Simulation summary

According to vdW-DF3-opt2, Pb2SnSTe2 (space group P3m1) (-1.6% biaxial strain in the (0001) plane) has a volume of 30.3 Å³ per atom.
At the r²SCAN level, SnGeSi4 (space group I-4m2, tetragonal) (strained +2.4% in shear between [110] and [001]) (remark: without LO-TO splitting) shows a highest zone-center phonon frequency of 468 cm⁻¹.
According to LDA, the hafnium cobalt boride HfCo3B (space group Pm-3m, cubic) has a longitudinal speed of sound in a polycrystal of 6.050 km/s, a transverse speed of sound in a polycrystal of 3.235 km/s and an elastic Debye temperature of 487.2 K.
According to PET-OMAD-S+D3(BJ) (machine-learned potential), the magnesium silver aluminum sulfide Mg2AgAlS4 (space group I-42m, tetragonal) has a shear modulus (Hill average) of 18.98 GPa, a Young's modulus (Hill average) of 52.05 GPa, an elastic constant C11 of 84.60 GPa, an elastic constant C12 of 61.13 GPa, an elastic constant C13 of 59.15 GPa and an elastic constant C33 of 79.08 GPa.